Simulation summary

r2SCAN on HSE06 geometries run on GaN (gallium nitride), Li–Mg defect pair (Li(Ga)–Mg(Ga)), charge -1, spin 1, about Cs symmetry, nucleus: Ga with 4 N at 1.92 to 1.96 Å, 5.13 Å from the atom with the most spin (remark: the isotropic part lacks core polarization; in a test radical the isotropic part was over 25% off the all-electron value) finished: isotropic hyperfine parameter a(⁶⁹Ga) = -47.9 MHz, ⁶⁹Ga anisotropic hyperfine parameter b (A∥ = a + 2b) = 1.13 MHz